Calculated properties

Within GGA-PBEsol, Al1 B1 S4 Zn1 (I-4, tetragonal) is found to have an elastic stiffness c13 of 58.15 GPa, an elastic stiffness c33 of 91.49 GPa, an elastic stiffness c44 of 51.38 GPa, a ν_VRH of 0.283, a vL (polycrystal) of 6.059 km/s and a polycrystalline transverse sound velocity of 3.334 km/s. Ca1 Cu2 O4 Si1 (I-42m, tetragonal) was studied in HSEsol, where its elastic stiffness c13 equals 109.9 GPa, its elastic stiffness c33 equals 93.33 GPa, its elastic stiffness c44 equals 51.39 GPa, its ν_VRH equals 0.375, its vL (polycrystal) equals 5.661 km/s and its polycrystalline transverse sound velocity equals 2.534 km/s.